Calculated properties

reaction HiPr-amd* → iPr-amd* + H* on Cu(111), HiPr-amd: N,N'-diisopropylacetamidine, iPr-amd: N,N'-diisopropylacetamidinate
functional: harmonic transition-state theory on r²SCAN+rVV10//rev-vdW-DF2
remark: the same calculation in rev-vdW-DF2 missed its lab check on barriers
200 °C forward rate constant, log10(k/s⁻¹): 5.5
300 °C forward rate constant, log10(k/s⁻¹): 6.8
400 °C forward rate constant, log10(k/s⁻¹): 7.7
log10 kb (s⁻¹ per site, unit coverages) at 300 °C: 5.8
log10 of the probability of reaction per surface impingement from the gas at 300 °C: -0.4

cyclo[C(CCH)CCHCHCHCH]* → cyclo[CCCHCHCHCH]* + CHC* on the Ru(10-15) surface
functional: harmonic transition-state theory on r²SCAN+rVV10//rev-vdW-DF2
remark: the same calculation in rev-vdW-DF2 missed its lab check on barriers
200 °C forward rate constant, log10(k/s⁻¹): -0.7
300 °C forward rate constant, log10(k/s⁻¹): 1.8
400 °C forward rate constant, log10(k/s⁻¹): 3.5
log10 kb (s⁻¹ per site, unit coverages) at 300 °C: 0.7

the reaction CHC(C)OH* → CHC(C)O* + H* on Rh(211)
functional: harmonic transition-state theory on r²SCAN+rVV10//rev-vdW-DF2
remark: the same calculation in rev-vdW-DF2 missed its lab check on barriers; the slab's lower magnetic state isn't used
200 °C forward rate constant, log10(k/s⁻¹): 5.5
300 °C forward rate constant, log10(k/s⁻¹): 6.8
400 °C forward rate constant, log10(k/s⁻¹): 7.7
log10 kb (s⁻¹ per site, unit coverages) at 300 °C: 6.3

reaction Mo(C2H5)Cl3* + H* → MoCl3* + C2H6* on the Mo(110) surface
functional: harmonic transition-state theory on rev-vdW-DF2
remark: this method missed its lab check on barriers; a bond is so stretched that an adsorbate may be little more than its pieces; further bonds break past the saddle
lg(kf/s⁻¹) at 200 °C, site-normalised, unit coverages: 2.9
lg(kf/s⁻¹) at 300 °C, site-normalised, unit coverages: 4.8
lg(kf/s⁻¹) at 400 °C, site-normalised, unit coverages: 6.2